First-principles data

LAK with a full core hole on r2SCAN geometries gives an O atom (neighbours Ga at 1.85 Å (which has 4 O), In at 2.12 Å (5 O), In at 2.15 Å (5 O); 3.6 Å from the defect) at an O vacancy (charge 0; the missing O was bonded to 3 In and 1 Ga; nearest metals Ga at 1.4 Å, In at 1.9 Å, In at 2.2 Å, In at 2.6 Å and Ga at 3.4 Å) in am-InGaZnO₄ (convolved with a 1 eV broadening function, energies calibrated on the observed peak of ZnO) (remark: not checked against measurements; a learned potential made the glass) a X-ray absorption cross-section σ at O K-edge peak 1 of 2 of 0.98 Mb and a σ_peak (O K-edge, 2nd of 2 peaks) of 0.84 Mb.
B2GP-PLYP-D3(BJ)//ωB97X-D3(BJ) predicts that gaseous Fe(CO)4(NCMe) (name: (acetonitrile)tetracarbonyliron) (remark: not checked against measurements; the double hybrid and the other functionals disagree) has a first vertical ionization energy of 8.57 eV and an AIE of 7.98 eV.
scalar-relativistic r2SCAN predicts that an isolated pair of neutral P and Mo atoms (lowest electronic state found, relative to the separate atoms) (remark: not checked against measurements) has a pair potential V(r) at r = 1.1 Å of 68.26 eV, a pair potential V(r) at r = 1.2 Å of 42.98 eV, a pair potential V(r) at r = 1.3 Å of 26.96 eV, a pair potential V(r) at r = 1.4 Å of 15.93 eV, a pair potential V(r) at r = 1.5 Å of 8.590 eV and a pair potential V(r) at r = 1.6 Å of 3.754 eV.
HSE06-D3(BJ)//r2SCAN+rVV10 gives the etch step (*Si)2(*SiH)GeH + HCl(g) → (*Si)(*SiH)GeHCl + *SiH (HCl breaking the Ge-Si back bond; Ge in place of the reacting Si atom) on Si(100)-(2×1):H with one H on each dimer atom (cell area 1.18 nm²) (remark: not checked against measurements) a ΔE from the separated reactants to the product of 0.14 eV.
scalar-relativistic LDA gives an isolated pair of neutral Si and Sn atoms (lowest electronic state found, spin-unrestricted) (remark: unlike r2SCAN's) a net number of unpaired electrons at 0.5 Å of 0.00.
DD-r2SCAN predicts that a substitutional silver dopant (Ag_C) in cubic carbon (Fd3̄m) (lowest-energy configuration for each charge state) (remark: the spin is unsure) has a min eig(Pij), elastic dipole tensor, q = -1, EF − E_VBM = 0 (positive for expansion) of 37.5 eV, a median eigenvalue of Pij for q = -1 and EF = Ev (positive = lattice expansion) of 37.5 eV and a largest principal value of the elastic dipole tensor in charge state -1 with the Fermi level at the VBM (positive for lattice expansion) of 51.6 eV.
transition-state theory on optB88-vdW//r2SCAN+rVV10 predicts that the reaction Mo(PhEt)2 → C16H19Mo* + H* (by C-H scission; Mo(PhEt)2 = bis(ethylbenzene)molybdenum) at a full inhibitor layer of (dimethylamino)trimethylsilane (bound by SiMe3(NMe2) → SiC5H14N* + ½ H2; 2.0 per nm²), less one molecule per cell, on Mo(110) (clean surface) (surface cell area 1.54 nm², p = 10 Pa) (remark: not checked against measurements; with estimated vibrations) has an Arrhenius activation energy Ea with the adsorbed state as initial state, T = 250 °C of 0.16 eV, a decadic logarithm of the rate coefficient in s⁻¹ for reaction out of the adsorbed state at 250 °C of 11.5 and a base-10 logarithm of the reverse rate coefficient in s⁻¹ at 250 °C of 9.6.
HSE06-D3(BJ)//r2SCAN+rVV10 predicts that the etch step (*O)SiF3 + HCl(g) → *OH + SiClF3(g) (HCl breaking the last Si-O back bond; once the site has reacted with 2 HF) on amorphous SiO₂ surface with 4.1 OH nm⁻² (Si site, starting bonds (Å): F 1.57, F 1.57, F 1.57, O 1.59, cell 1.45 nm²) (remark: not checked against measurements; a better way to the gas may need less; one patch of a glass that a learned potential made; one site of one small amorphous model; the surface is metastable, as it has a lower form) has a desorption energy of the gaseous reaction product of 0.39 eV.
rev-vdW-DF2//r2SCAN+rVV10 gives the reaction HfCpCl3 → HfCl3* + C5H5* (HfCpCl3 = trichloro(cyclopentadienyl)hafnium) on Cu(111) (clean surface) (supercell area of 0.88 nm²) (remark: not checked against measurements) a final-state energy with products adsorbed, relative to reactants at infinite separation of -0.55 eV.
RPBE//rev-vdW-DF2 gives AlCpI2 adsorbed on Al-terminated Al3Ti(110) (remark: the same calculation in rev-vdW-DF2 missed its lab check on binding energies; some starts fell apart, so it may be short-lived) a Gibbs adsorption energy within the harmonic approximation at 200 °C and 10 Pa of 0.38 eV, a Gibbs adsorption energy within the harmonic approximation at 300 °C and 10 Pa of 0.66 eV and a Gibbs adsorption energy within the harmonic approximation at 400 °C and 10 Pa of 0.94 eV.
transition-state theory on r2SCAN+rVV10 gives the etch step *Hf + *OH + HF(g) + H2O(g) → *Hf-F + H2O(g) + H2O(g) (HF turning OH into H2O, with H2O as the proton's relay) on OH-covered m-HfO₂(001) with 7.6 nm⁻² bridge-bonded OH (cell area 1.06 nm²) (remark: not checked against measurements; a lower path may exist; the barrier may be largely the molecule's release from another site; the products lie above the transition state) a log10 k (k in s⁻¹) at 25 °C, starting from the adsorbed state of 10.8 and a log10 k (k in s⁻¹) at 250 °C, starting from the adsorbed state of 11.9.
a collision-limit estimate on CCSD(T)//PBE0-D3(BJ) predicts that the gas-phase reaction Mo(MeCp)(CO)2(NO) → Mo(CO)2(NO) + MeCp (remark: not checked against measurements; a large T1 diagnostic; the program warned about an electronic state) has an upper-bound log10 k(p→∞) at 200 °C, with k in s⁻¹ of -38.1, an upper-bound log10 k(p→∞) at 300 °C, with k in s⁻¹ of -27.7 and an upper-bound log10 k(p→∞) at 400 °C, with k in s⁻¹ of -20.5.